Cs10Ge4MoS16 (Cm), (11-3) surface | r2SCAN | specific surface energy 0.14 J/m^2
scandium iridium telluride ScIrTe (F-43m, no. 216), (331) facet | r2SCAN | specific surface energy 1.24 J/m^2
zirconium tantalum technetium carbide Zr2TaTc2C3 (I4/mmm, no. 139), (110) facet | r2SCAN | specific surface energy 1.84 J/m^2
Mn3Fe2SiC (Fd-3m, no. 227), (100) facet | r2SCAN | specific surface energy 2.23 J/m^2
Ni-Pd-Ag compound Ni2Pd4Ag (I4/mmm, no. 139), (107) facet | r2SCAN | specific surface energy 1.42 J/m^2
Ti3Mn2C (R32), (02-21) surface | r2SCAN | specific surface energy 2.18 J/m^2
Ti-Sn compound Ti2Sn (P63/mmc, no. 194), (11-20) facet | r2SCAN | specific surface energy 1.46 J/m^2
SbO2 (C2), (10-1) surface | r2SCAN | specific surface energy 0.33 J/m^2
potassium titanium telluride KTiTe2 (R-3m, no. 166), (11-20) facet | r2SCAN+rVV10 | specific surface energy 0.41 J/m^2
indium tin antimonide InSn3Sb (R-3m, no. 166), (10-14) facet | r2SCAN+rVV10 | specific surface energy 0.73 J/m^2
Zr2(CN2)N2 (P63/mmc), (10-10) surface | r2SCAN | specific surface energy 1.06 J/m^2
GeNb4Te8 (Imm2, no. 44), (103) facet | r2SCAN | specific surface energy 0.39 J/m^2
manganese rhodium germanide Mn3Rh4Ge (R-3m, no. 166), (10-11) facet | r2SCAN | specific surface energy 1.52 J/m^2
strontium hafnate (SrHfO3) (Pnma, no. 62), (100) facet | r2SCAN | specific surface energy 1.45 J/m^2
Nb6VGe (Pm-3), (221) surface | r2SCAN | specific surface energy 2.37 J/m^2
lithium tetrabromogallate (LiGaBr4) (P21/c, no. 14), (13-3) facet | r2SCAN+rVV10 | specific surface energy 0.15 J/m^2
copper aluminum telluride Cu4AlTe5 (I-4, no. 82), (231) facet | r2SCAN+rVV10 | specific surface energy 0.52 J/m^2
yttrium scandium oxide YSc3O6 (P21/m, no. 11), (30-1) facet | r2SCAN | specific surface energy 1.20 J/m^2
Zr6MnRu3Al2O2 (Imm2, no. 44), (001) facet | r2SCAN | specific surface energy 2.10 J/m^2
strontium niobium oxide Sr4Nb5O15 (C2/m, no. 12), (20-1) facet | r2SCAN | specific surface energy 1.32 J/m^2
naphthalene (C10H8), (001) facet | r2SCAN+rVV10 | specific surface energy 0.10 J/m^2
Zr3O (Cmc21), (100) surface | PBEsol | specific surface energy 1.91 J/m^2
Hf4PtAu2Si (Amm2), (001) surface | r2SCAN | specific surface energy 1.65 J/m^2
Fe-Ni compound FeNi3 (P63/mmc, no. 194), (10-11) facet | r2SCAN | specific surface energy 2.46 J/m^2